{"formula": "pristine Ru(0001)", "case": "gain peak (mostly the umbrella of CH3 bonded to three Ru) in the infrared difference spectrum (after less before, reacting groups only, field normal to the surface, 20 cm-1 line width) of the step NMe2* → NMe* + CH3* (earlier: NMe2 is adsorbed alone), 1.0 nm² cell", "xc": "r2SCAN+rVV10", "remark": "such values missed their lab check in r2SCAN+rVV10; the product may have lower forms", "ω_harm [cm⁻¹]": 1183}
{"formula": "6-layer WSe2 stacked AbA BcB AbA CaC BcB CaC from bottom to top", "case": "sites lettered from the bottom, anions in capitals", "xc": "r2SCAN+rVV10", "remark": "not checked against measurements", "layer 5 contribution to the CBM (layers counted from the bottom) [%]": 38, "layer 6 contribution to the CBM (layers counted from the bottom) [%]": 13}
{"formula": "Ga2O3 with an amorphous structure", "case": "reaction Ga-O + H2 → Ga-H + H-O of one molecule with one Ga-O bond, at one 1.87 Å bond picked as typical, with the attacked Ga bonded to 4 O, and the leaving O to 3 Ga at angles of 111° and 121° to the bond", "xc": "PBE0-D3(BJ) on r2SCAN+rVV10 geometries", "remark": "the same calculation in r2SCAN+rVV10 missed its lab check on reaction energies; a learned potential made the glass; other bonds change too; the search is unsure in glasses with a metal; reducing the cations instead may be far more favourable", "ΔE_rxn (vs. free molecule + empty glass, negative = favourable) [eV]": 1.14}
{"formula": "InGaZnO4", "sg": "P2/m", "case": "F on O's site next to W on In's site, with its cations ordered, on the In site with 6 O neighbours at a mean 2.19 Å and the O site with 1 Ga + 3 In neighbours at a mean 2.15 Å, net spin 1 μB at charge +3 and 2 μB at charge +2", "xc": "r²SCAN", "remark": "the pair isn't bound at some charges; such values missed their lab check", "lattice relaxation energy in charge state +3, starting from the relaxed structure of charge state +2 [eV]": 0.93, "Huang-Rhys parameter for charge state +3, from the relaxed geometry of charge state +2": 34, "1D effective phonon energy ħΩ, charge +3, +3/+2 CCD [meV]": 22, "1D effective phonon energy ħΩ, charge +2, +3/+2 CCD [meV]": 21, "spectral width of the emission at T = 0 K (h⁺ capture, initial q = +2) [eV]": 0.40}
{"formula": "a-In–Ga–Zn–O with cation ratio In:Ga:Zn = 1:2:1", "case": "In atom (bonded to 4 O and 1 H; to 5 O without the defect; 2.26 Å from the defect) at an O vacancy holding one H (charge +1; as H on metal; the missing O was bonded to 2 In and 1 Ga; nearest metals Ga at 1.9 Å, In at 2.3 Å, In at 2.3 Å, Zn at 3.0 Å and In at 3.7 Å)", "xc": "LAK on r2SCAN geometries", "remark": "such values missed their lab check, which had only other elements; a learned potential made the glass", "¹¹⁵In nuclear quadrupole coupling constant (C_Q) [MHz]": -273}
{"formula": "the gas-phase protolysis Al(CH3)2Cl + CH3CH(CH3)OH → Al(CH3CH(CH3)O)(CH3)Cl + CH4", "xc": "transition-state theory with Eckart tunneling on CCSD(T)//ωB97X-D3(BJ)", "remark": "the same calculation in ωB97M-V missed its lab check on rates; overstated, as the saddle lies below the reactants", "log10 k_HPL at 100 °C (k in cm³/molecule/s)": -12.8, "log10 k_HPL at 200 °C (k in cm³/molecule/s)": -13.4, "log10 k_HPL at 300 °C (k in cm³/molecule/s)": -13.8, "log10 k_HPL at 400 °C (k in cm³/molecule/s)": -14.0}
{"formula": "α-alumina", "case": "Ge-Zn pair (GeAl–ZnAl), charge 0, atom: O with 2 Al at 1.84 to 1.86 Å, 1 Ge at 1.91 Å and 1 Zn at 2.26 Å, 1.9 Å from the defect", "xc": "HSE06 ΔSCF on r2SCAN geometries", "remark": "such values missed their lab check", "O 1s XPS chemical shift relative to the defect-free host [eV]": -0.14}
{"formula": "rutile titanium dioxide", "case": "Mg-vacancy pair (MgTi–VO), charge +1, spin 1/2, about C1 symmetry, nucleus: Mg with 5 O at 1.95 to 2.02 Å, part of the defect, 2.0 Å from the atom with the most spin", "xc": "r2SCAN on HSE06 geometries", "remark": "this charge is never the stable one; the isotropic part lacks core polarization", "A_iso(²⁵Mg) [MHz]": 3.31, "anisotropic ²⁵Mg hyperfine coupling constant b (A∥ = a + 2b) [MHz]": -0.23}
{"formula": "O-vacancy defect near the interface between HfO2 and GaN(0001)", "case": "2.1 Å into the amorphous HfO2 from interface 2, the N face, (000-1), of GaN against HfO2, at a site bonded to 3 Hf", "xc": "HISS", "remark": "one site in one model; a lower structure may be missing; the same calculation in HSE06 missed its lab check", "effective correlation energy U_eff at charge state +1 [eV]": 0.37}
{"formula": "defect complex of an oxygen vacancy and an added hydrogen atom near the a-HfO2/a-SiO2 heterointerface", "case": "0.3 Å into the amorphous HfO2 from interface 1", "xc": "HSE06", "remark": "one site in one model; its depth differs with its charge; not checked against measurements", "H binding energy relative to interstitial H 4.0 Å into a-SiO2, positive if bound, EF at the CBM of a-HfO2 [eV]": 0.13}
{"formula": "InAl3As4", "sg": "P-43m", "case": "Zn at the In position (ZnIn), an ordered alloy", "xc": "r²SCAN", "Zn–As nearest-neighbour bond length for charge -1 [Å]": 2.46, "off-center distance of the Zn dopant, charge state -1 [Å]": 0.01}
{"formula": "amorphous HfO2/amorphous Al2O3 heterostructure", "case": "Al atom (bonded to 4 O at 1.72 to 1.93 Å; 2.7 Å from the defect's centre; 5.1 Å into the amorphous Al2O3 from the other interface) at an O vacancy (charge +2; 4.2 Å into the amorphous Al2O3 from the interface) in a stack", "xc": "r2SCAN ΔSCF on HSE06 geometries", "remark": "atoms' shifts narrowly missed their lab check; one small model of the interface; includes a wider rearrangement of the stack; the frozen core made Al's shifts 12% off in test molecules", "EB − ⟨EB⟩ for Al 2p (average taken inside the amorphous Al2O3 without the defect) [eV]": 0.71}